Computed values

- ZnTeO4 (C2/c): r2SCAN maximum phonon frequency 820 cm^-1, average phonon frequency ⟨ω⟩ 381 cm^-1, first-moment Debye temperature 731 K, largest gap in the vibrational density of states (VDOS) 37 cm^-1, ZPVE 70.8 meV/atom, gravimetric heat capacity at constant volume (298 K) 0.430 J/(g K)
- Sr3Al2O6 (I4/mmm): r2SCAN maximum phonon frequency 767 cm^-1, frequency of the highest longitudinal optical (LO) mode at the Γ point 767 cm^-1, average phonon frequency ⟨ω⟩ 345 cm^-1, first-moment Debye temperature 662 K, largest gap in the vibrational density of states (VDOS) 0 cm^-1, ZPVE 64.2 meV/atom
- Tutton salt Tl<sub>2</sub>Mg(SeO<sub>4</sub>)<sub>2</sub>·6H<sub>2</sub>O: r2SCAN maximum phonon frequency 3514 cm^-1, frequency of the highest longitudinal optical (LO) mode at the Γ point 3514 cm^-1, average phonon frequency ⟨ω⟩ 877 cm^-1, first-moment Debye temperature 1682 K, largest gap in the vibrational density of states (VDOS) 1649 cm^-1, ZPVE 163.1 meV/atom
- NbCa<sub>6</sub>O<sub>8</sub> (No. 225): r2SCAN (remark: may be too low, without LO-TO splitting) maximum phonon frequency 603 cm^-1
- NiGeF6 (P-31c): r2SCAN+U maximum phonon frequency 688 cm^-1, average phonon frequency ⟨ω⟩ 331 cm^-1, first-moment Debye temperature 635 K, largest gap in the vibrational density of states (VDOS) 48 cm^-1, ZPVE 61.5 meV/atom, gravimetric heat capacity at constant volume (298 K) 0.645 J/(g K)
- ScSbTe3 (Pnma): r2SCAN+rVV10 maximum phonon frequency 258 cm^-1, frequency of the highest longitudinal optical (LO) mode at the Γ point 258 cm^-1, average phonon frequency ⟨ω⟩ 115 cm^-1, first-moment Debye temperature 221 K, largest gap in the vibrational density of states (VDOS) 0 cm^-1, ZPVE 21.4 meV/atom
- PdNiMgO<sub>4</sub> (No. 74): r2SCAN+U (remark: may be too low, without LO-TO splitting) maximum phonon frequency 669 cm^-1
- InAu<sub>2</sub>Er (No. 225): r2SCAN maximum phonon frequency 136 cm^-1, average phonon frequency ⟨ω⟩ 80 cm^-1, first-moment Debye temperature 154 K, largest gap in the vibrational density of states (VDOS) 0 cm^-1, ZPVE 14.9 meV/atom, gravimetric heat capacity at constant volume (298 K) 0.145 J/(g K)
- HgMgS<sub>2</sub> (No. 160): r2SCAN maximum phonon frequency 382 cm^-1, frequency of the highest longitudinal optical (LO) mode at the Γ point 381 cm^-1, average phonon frequency ⟨ω⟩ 195 cm^-1, first-moment Debye temperature 375 K, largest gap in the vibrational density of states (VDOS) 15 cm^-1, ZPVE 36.3 meV/atom
- HgGeS (No. 156): r2SCAN+rVV10 maximum phonon frequency 386 cm^-1, frequency of the highest longitudinal optical (LO) mode at the Γ point 386 cm^-1, average phonon frequency ⟨ω⟩ 135 cm^-1, first-moment Debye temperature 260 K, largest gap in the vibrational density of states (VDOS) 104 cm^-1, ZPVE 25.2 meV/atom
- RuO<sub>5</sub>P (No. 15): r2SCAN maximum phonon frequency 1149 cm^-1, frequency of the highest longitudinal optical (LO) mode at the Γ point 1140 cm^-1, average phonon frequency ⟨ω⟩ 485 cm^-1, first-moment Debye temperature 931 K, largest gap in the vibrational density of states (VDOS) 86 cm^-1, ZPVE 90.2 meV/atom
- HgC<sub>3</sub>NH<sub>4</sub>Cl<sub>2</sub> (No. 2): r2SCAN+rVV10 maximum phonon frequency 3166 cm^-1, average phonon frequency ⟨ω⟩ 919 cm^-1, first-moment Debye temperature 1763 K, largest gap in the vibrational density of states (VDOS) 1404 cm^-1, ZPVE 170.9 meV/atom, gravimetric heat capacity at constant volume (298 K) 0.430 J/(g K)
- FeBi<sub>2</sub>SbO<sub>8</sub> (No. 65): r2SCAN+U (remark: has imaginary modes; may be too low, without LO-TO splitting) maximum phonon frequency 672 cm^-1
- CuNi<sub>2</sub>P<sub>2</sub>O<sub>8</sub> (No. 14): r2SCAN+U maximum phonon frequency 1162 cm^-1, average phonon frequency ⟨ω⟩ 474 cm^-1, first-moment Debye temperature 909 K, largest gap in the vibrational density of states (VDOS) 273 cm^-1, ZPVE 88.1 meV/atom, gravimetric heat capacity at constant volume (298 K) 0.581 J/(g K)
- LaBa<sub>3</sub>O<sub>4</sub> (No. 31): r2SCAN (remark: has imaginary modes; may be too low, without LO-TO splitting) maximum phonon frequency 455 cm^-1
- D022 Pd<sub>3</sub>Ta (No. 139): r2SCAN maximum phonon frequency 232 cm^-1, average phonon frequency ⟨ω⟩ 144 cm^-1, first-moment Debye temperature 276 K, largest gap in the vibrational density of states (VDOS) 0 cm^-1, ZPVE 26.7 meV/atom, gravimetric heat capacity at constant volume (298 K) 0.191 J/(g K)
- Cs2B6H6 (Fm-3m): r2SCAN maximum phonon frequency 2550 cm^-1, average phonon frequency ⟨ω⟩ 845 cm^-1, first-moment Debye temperature 1622 K, largest gap in the vibrational density of states (VDOS) 1426 cm^-1, ZPVE 157.2 meV/atom, gravimetric heat capacity at constant volume (298 K) 0.492 J/(g K)
- Co<sub>2</sub>Cs<sub>3</sub>F<sub>9</sub> (No. 15): r2SCAN+U maximum phonon frequency 569 cm^-1, frequency of the highest longitudinal optical (LO) mode at the Γ point 568 cm^-1, average phonon frequency ⟨ω⟩ 219 cm^-1, first-moment Debye temperature 420 K, largest gap in the vibrational density of states (VDOS) 43 cm^-1, ZPVE 40.7 meV/atom
- Cu3SbSe3 (Pnma): r2SCAN maximum phonon frequency 223 cm^-1, average phonon frequency ⟨ω⟩ 124 cm^-1, first-moment Debye temperature 237 K, largest gap in the vibrational density of states (VDOS) 0 cm^-1, ZPVE 23.0 meV/atom, gravimetric heat capacity at constant volume (298 K) 0.307 J/(g K)
- Sr10FeRu4O20 (I4/m): r2SCAN+U (remark: may be too low, without LO-TO splitting) maximum phonon frequency 762 cm^-1
- SnCoF<sub>6</sub> (No. 148): r2SCAN+U maximum phonon frequency 638 cm^-1, frequency of the highest longitudinal optical (LO) mode at the Γ point 634 cm^-1, average phonon frequency ⟨ω⟩ 284 cm^-1, first-moment Debye temperature 546 K, largest gap in the vibrational density of states (VDOS) 92 cm^-1, ZPVE 52.9 meV/atom
- FeSr<sub>2</sub>F<sub>6</sub> (No. 14): r2SCAN+U maximum phonon frequency 501 cm^-1, frequency of the highest longitudinal optical (LO) mode at the Γ point 501 cm^-1, average phonon frequency ⟨ω⟩ 226 cm^-1, first-moment Debye temperature 433 K, largest gap in the vibrational density of states (VDOS) 7 cm^-1, ZPVE 41.9 meV/atom
- Mo<sub>2</sub>TeSe<sub>3</sub> (No. 156): r2SCAN+rVV10 maximum phonon frequency 349 cm^-1, frequency of the highest longitudinal optical (LO) mode at the Γ point 349 cm^-1, average phonon frequency ⟨ω⟩ 191 cm^-1, first-moment Debye temperature 367 K, largest gap in the vibrational density of states (VDOS) 15 cm^-1, ZPVE 35.6 meV/atom
- OsCl<sub>4</sub> (No. 65): r2SCAN+rVV10 maximum phonon frequency 387 cm^-1, frequency of the highest longitudinal optical (LO) mode at the Γ point 386 cm^-1, average phonon frequency ⟨ω⟩ 201 cm^-1, first-moment Debye temperature 386 K, largest gap in the vibrational density of states (VDOS) 60 cm^-1, ZPVE 37.4 meV/atom